GGA-PBEsol gives an In substitutional on Al (In(Al)) in Pd₂CuAl₄ intermetallic (P4/mmm) (1 in 16) a density of states within about 0.4 eV of the Fermi level of 0.302 states/eV per atom.

GGA-PBEsol gives Sc substituting for Ti in Ti3Sn (Pm-3m) (8.33% Sc) a density of states within about 0.4 eV of the Fermi level of 1.446 states/eV per atom.

r²SCAN predicts that neutral B on the Rh site (B(Rh)) in MgRh₃B (magnesium rhodium boride) (Pm-3m) (35-atom cell) has a density of states within about 0.4 eV of the Fermi level of 0.676 states/eV per atom.

r2SCAN+SOC gives a neutral Si vacancy (next to 2 Hf, 9 Si and 3 Ti) in Hf2TiNbSi8 (C222) (36-atom cell) a density of states within about 0.4 eV of the Fermi level of 0.346 states/eV per atom.